First-principles data

TiTaMo2 (space group #123) / PET-OMat-S (machine-learned potential) / lowest zone-center optical phonon frequency (negative if imaginary): 110.9 1/cm
β-BiI / LDA / lowest zone-center optical phonon frequency (negative if imaginary): 23.02 1/cm